Calculated properties

ordered PbS0.5Se0.25Te0.25 (R3m); SOGGA11-X; computed band gap: 2.1 eV
NbPt2 (I4/mmm); r2SCAN-L; E_f: -0.7 eV/atom